Calculated properties

alpha-cristobalite SiO2 in P41212 by SevenNet-0 (machine-learned potential) -> energy difference ΔE with respect to the C2 phase -38.62 meV/atom